Computed values

With learned potential, on a structure that it relaxed and DFT didn't, we obtain for the (001) surface plane of Ti2AlSi3 (space group Amm2) (slab: large) an E_ads(H) from an ML potential on its own relaxed geometry without DFT relaxation of 0.24 eV.
Calculations on the (010) surface plane of Nb3V2Te4 (space group Cm) (slab: large) with learned potential, on a structure that it relaxed and DFT didn't yield an E_ads(H) from an ML potential on its own relaxed geometry without DFT relaxation of -1.10 eV.